First-principles data

Formula & Space group & Case & Theory & Remark & Result & experiment \\
\hline
Cs2GeCl3Br & No. 107 & - & EV93 & - & hole mass (harmonic mean over directions) 0.259 m_e & - \\
HfZr3Ti4Ge4 & No. 38 & biaxially strained by -1.2% in the (010) plane & r2SCAN & - & density of states within about 0.4 eV of the Fermi level 0.897 states/eV per atom; energy relative to the unstrained cell 4.580 meV/atom; mean in-plane stress, positive in tension -3.469 GPa & - \\
Mg3Cd2HgSe6 & No. 156 & - & HSE06 & - & volume 27.7 Å³/atom & - \\
Y2CoMnO6 & No. 148 & - & PBEsol & - & net moment 0.40 μB/atom & - \\
Ti5Mo4Ni & P4/mmm & - & EAM (force field) & - & bulk modulus 161 GPa & - \\
Rb2CaBr2I2 & No. 139 & - & PET-MAD-S 1.6 (machine-learned potential) & - & volume 42.3 Å³/atom & - \\
RuCoAl2 & No. 123 & at the lattice parameters of FeCoAl2 & WC & - & density of states within about 0.2 eV of the Fermi level 0.591 states/eV per atom; mean Fermi velocity 4.234 10⁵ m/s; largest spin moment on one atom 0.000 μB & - \\
URuGa5 & No. 123 & - & PBEsol & not the ground state & volume 17.5 Å³/atom & - \\
InSbS & No. 12 & - & MACE-MPA-0+D3(BJ) (machine-learned potential) & - & volume 30.1 Å³/atom & - \\
ZrTiIr & Imma & - & r2SCAN & - & lattice constant a 5.379 Å; lattice constant b 5.514 Å; lattice constant c 7.092 Å; density 10.46 g/cm³; mean distance to the nearest neighbour 2.728 Å; shortest distance from Ir to its first shell of neighbours 2.618 Å & - \\
Pt3Pb3Se5Te & No. 156 & - & r²SCAN+rVV10 & - & density of states within about 0.4 eV of the Fermi level 0.443 states/eV per atom & - \\
UPd2Ge2 & No. 139 & - & LDA & - & energy of formation -0.41 eV/atom & - \\
ScAuAg & I4mm & - & MACE-MPA-0 (machine-learned potential) & - & lowest optical phonon at the zone centre (negative if imaginary) 104.1 cm⁻¹ & - \\
La2Ti2HfZrPt4 & No. 21 & - & PBEsol & without LO-TO splitting & top optical phonon 279 cm-1 & - \\
C2H6Zn & No. 14 & at p = 2 GPa & r²SCAN+D3(BJ) & without LO-TO splitting & top optical phonon 3135 cm-1 & - \\
CeYNi2Bi2 & No. 115 & - & PBEsol & - & net moment 0.14 μB/atom & - \\
TiNb4 & No. 87 & - & MACE-MPA-0 (machine-learned potential) & - & bulk modulus 142 GPa & - \\
TaNb3AsP3 & No. 8 & - & r2SCAN & - & shortest distance from As to its first shell of neighbours 2.603 Å; longest distance from As to its first shell of neighbours 2.610 Å & - \\
Mg3Zn3S2Se4 & No. 156 & - & HSE06 & - & calculated smallest direct gap 2.847 eV & - \\
CuNiV2O7 & No. 5 & - & PBE+U & - & lattice constant a 7.803 Å; lattice constant b 8.167 Å; lattice constant c 10.28 Å; β of the conventional cell 110.3 ° & - \\
Mo3Pt2Cu3 & R32 & - & r2SCAN & - & density of states within about 0.2 eV of the Fermi level 0.510 states/eV per atom & - \\
Cs2TaOBr5 & No. 107 & - & MACE-MPA-0 (machine-learned potential) & - & volume 37.7 Å³/atom & - \\
BaCu2O3 & Cmmm & +0.5% biaxial strain in the (001) plane & SevenNet-0 (machine-learned potential) & - & volume 15.5 Å³/atom & - \\
Bi2GeTe4 & I-4m2 & - & HSE06 & - & calculated band gap 0.21 eV & Bi2GeTe4 (trigonal, R-3m): band gap 0.19 eV \\